## Co3CuPt3 (Cm, No. 8), strained +6.75% in shear between [001] and [010]
hybrid DFT (HSE06) results
computed E_gap: 0.00 eV

## CuAu-ordered InGaP2 (P-4m2), -2.4% biaxial strain in the (001) plane
DFT-PBEsol results
remark: doubtful
low-frequency dielectric constant: 13.6